HSE06@PBE predicts that tetragonal Bi2O2Se in No. 139 (-2.4% strain applied along the [001] axis) has a calculated electronic band gap of 1.12 eV.